Calculated properties

Calculations on a (010)-oriented surface of Ru2MoZr3Si3 (Amm2) (thickness t = 17.7 Å) with DFT (LDA) (remark: doubtful: it includes the strain energy of another functional's geometry) yield a γ_surf of 2.85 J/m^2.

Calculations on the point defect Sc_Mo (site 2 of 2) in Mo2Zn3O9 (P21/m) (1 in every 4 substituted) with DFT-r2SCAN yield a total spin moment ms of the cell of 3 μB and a largest atomic spin magnetic moment of 0.548 μB.

With DFT-HSE06, we obtain for a (111)-oriented surface of L12 Cu3Ag (thickness t = 8.6 Å) (remark: doubtful: it includes the strain energy of another functional's geometry) a γ_surf of 1.05 J/m^2.

With EV93, we obtain for a (110)-oriented surface of Au8Ge (I4/mmm) (thickness t = 12.3 Å) a density of states N(E) averaged over approximately EF ± 0.2 eV of 0.291 states/eV per atom.